First-principles data

DFT (r2SCAN) run on Ag2NiO2 (space group C2/m) (remark: the magnetic order is undecided) finished: maximum atomic magnetic moment μ_max = 0.87 Bohr magnetons, magnetization = 0.18 T, unsigned degree of spin polarisation at EF = 75 %, energy gain of the FM state over the most stable alternative spin configuration = 1 meV per magnetic atom
PBEsol run on Si: silicon with 2 N and 1 H added, in charge state +1, structure fbf200 finished: total energy change from the initial state = -1.62 eV
DFT (r2SCAN) run on YPt2TlP2 (space group P-3m1) finished: atomic volume = 20.9 Å3/atom
DFT (r2SCAN) run on PtRhO2N (space group P21/c) finished: net spin moment = 0.00 μB/atom